Simulation summary

Calculations on CdO6TeZn2 (R3) with PBEsol+D3 yield a V/N of 11.4 Å^3/atom.
With PET-MAD-S 1.6 (machine-learned potential), we obtain for Nb5Pd2Zr3 (Amm2) a Debye temperature from elastic constants of 213.7 K.